Simulation summary

Formula & Space group & System & experiment & Functional & Result \\
\hline
MoSi2-type Au₂Al & I4/mmm & - & - & r²SCAN+rVV10 & density 14.39 g/cm³; cohesive energy 4.09 eV/atom; states at Fermi level 0.22 per eV per atom \\
KSbO₂ & C2/c & - & - & r²SCAN & density 4.25 g/cm³; energy above competing phases -37 meV/atom; cohesive energy 3.92 eV/atom \\
wurtz-stannite AgCd₂GaS₄ & - & - & density = 4.726 g/cm³ (orthorhombic, X-ray density) & r²SCAN+rVV10 & density 4.76 g/cm³; energy above competing phases 0 meV/atom; cohesive energy 3.34 eV/atom \\
Cd₂Sn₂Sb₃As & C2 & - & - & r²SCAN+rVV10 & density 5.73 g/cm³; energy above competing phases 9 meV/atom; cohesive energy 2.71 eV/atom; states at Fermi level 0.00 per eV per atom \\
Ba-Ag-Bi compound BaAgBi & P6₃/mmc & - & - & r²SCAN+rVV10 & density 7.69 g/cm³; energy above competing phases -53 meV/atom; cohesive energy 3.44 eV/atom; states at Fermi level 0.00 per eV per atom \\
calcium aluminum oxide (Ca₃Al₂O₆) & R-3 & - & Ca3Al2O6 (Pa-3): density = 3.04 g/cm³ (293 K) & r²SCAN+rVV10 & density 3.00 g/cm³; energy above competing phases 91 meV/atom; cohesive energy 6.10 eV/atom \\
rhombohedral AgSbTe₂ & - & - & AgSbTe2 (Fm-3m): density = 7.12 g/cm³ (composition possibly Ag19Sb29Te52) & PBEsol & density 7.47 g/cm³; energy above competing phases 7 meV/atom; states at Fermi level 0.30 per eV per atom \\
La-Co-Sn compound La₆CoSn₂ & Fm-3m & - & - & r²SCAN & density 6.73 g/cm³; energy above competing phases 10 meV/atom; cohesive energy 4.39 eV/atom; states at Fermi level 0.63 per eV per atom \\
Ba24W7SeO48 & Fm-3m & - & - & HSE06 & density 6.61 g/cm³; energy above competing phases 94 meV/atom \\
titanium germanide (Ti₃Ge₂) & P4/mbm & - & - & r²SCAN & density 5.99 g/cm³; energy above competing phases 46 meV/atom; cohesive energy 5.05 eV/atom; states at Fermi level 0.71 per eV per atom \\
zirconium manganese germanide (ZrMnGe) & P-62m & - & - & PBEsol & density 7.58 g/cm³; energy above competing phases 50 meV/atom; states at Fermi level 0.69 per eV per atom \\
Zr3TaSe8 & R-3m & - & - & r²SCAN+D4 & density 5.89 g/cm³; energy above competing phases 37 meV/atom; states at Fermi level 0.36 per eV per atom \\
scandium tantalum carbide (ScTaC) & P-3m1 & - & - & r²SCAN & density 8.55 g/cm³; energy above competing phases 4 meV/atom; cohesive energy 7.17 eV/atom; states at Fermi level 0.36 per eV per atom \\
Al₈Sb₇N & C2 & - & - & r²SCAN+rVV10 & density 4.36 g/cm³; energy above competing phases 139 meV/atom; cohesive energy 3.67 eV/atom \\
LiPbF3 & R3c & - & - & r²SCAN & density 7.34 g/cm³; energy above competing phases 10 meV/atom; cohesive energy 4.20 eV/atom \\
zirconium lead nitride (Zr₃PbN) & Cmcm & - & - & r²SCAN & density 8.69 g/cm³; energy above competing phases -12 meV/atom; cohesive energy 5.95 eV/atom; states at Fermi level 0.44 per eV per atom \\
PdB₁₂S₁₁O₅₄ & P1 & - & - & r²SCAN+rVV10 & density 2.91 g/cm³; energy above competing phases 58 meV/atom; cohesive energy 5.11 eV/atom \\
Cs₂SCl₆ & Fm-3m & - & - & r²SCAN+rVV10 & density 3.27 g/cm³; energy above competing phases -81 meV/atom; cohesive energy 2.70 eV/atom \\
Ni-Ir compound Ni₂Ir & Cmcm & - & - & r²SCAN & density 14.39 g/cm³; energy above competing phases 47 meV/atom; cohesive energy 5.44 eV/atom; states at Fermi level 1.28 per eV per atom \\
K3BiTe3 & P213 & - & - & r²SCAN+rVV10 & density 4.34 g/cm³; energy above competing phases -13 meV/atom; cohesive energy 2.78 eV/atom \\
rubidium hafnium nitride (RbHf₂N₃) & I4/mmm & - & - & r²SCAN & density 8.60 g/cm³; energy above competing phases 12 meV/atom; cohesive energy 6.18 eV/atom \\
Mn3Ga2O8 & C2/m & - & - & r²SCAN+U & density 5.19 g/cm³; energy above competing phases 71 meV/atom \\
Ca-Pd-In compound Ca₂Pd₂In & C2/c & - & - & r²SCAN+rVV10 & density 5.99 g/cm³; energy above competing phases -36 meV/atom; cohesive energy 3.94 eV/atom; states at Fermi level 0.28 per eV per atom \\
Ti₃₆Si₁₈C₁₈Cl & Amm2 & non-spin-polarized & - & r²SCAN & density 4.38 g/cm³; cohesive energy 6.18 eV/atom; states at Fermi level 0.398 per eV per atom \\
Fe-Pt compound Fe₅Pt & Cmmm & - & - & r²SCAN & density 10.47 g/cm³; energy above competing phases -6 meV/atom; cohesive energy 4.99 eV/atom; states at Fermi level 0.38 per eV per atom \\
Tb-Ag-Zn compound Tb₂AgZn & P4/mmm & - & - & r²SCAN+rVV10 & density 8.98 g/cm³; energy above competing phases 1 meV/atom; states at Fermi level 0.75 per eV per atom \\
α-Al2O3 & R-3c & - & density = 4 g/cm³ (corundum, ruby), cohesive energy = 6.342 eV per atom (hexagonal, 0 K) & r²SCAN & density 3.99 g/cm³; energy above competing phases -313 meV/atom; cohesive energy 6.45 eV/atom \\
Zr-Mo-Al compound ZrMoAl & Amm2 & - & - & r²SCAN & density 6.63 g/cm³; energy above competing phases 22 meV/atom; cohesive energy 5.34 eV/atom; states at Fermi level 0.85 per eV per atom \\
Sm3Hg5In & P63/mcm & - & - & r²SCAN & density 11.52 g/cm³; energy above competing phases 4 meV/atom; states at Fermi level 0.51 per eV per atom \\
tungsten molybdenum oxide (W₄₄Mo₂₀O) & Cm & non-spin-polarized & - & r²SCAN & density 16.30 g/cm³; cohesive energy 7.17 eV/atom; states at Fermi level 0.415 per eV per atom \\
Sc2O2Te & I4/mmm & - & - & r²SCAN & density 5.11 g/cm³; energy above competing phases 47 meV/atom; cohesive energy 6.21 eV/atom \\
Y-Au-Zn compound Y₂Au₂Zn₁₅ & R-3m & - & - & r²SCAN & density 8.56 g/cm³; energy above competing phases 3 meV/atom; cohesive energy 2.27 eV/atom; states at Fermi level 0.31 per eV per atom \\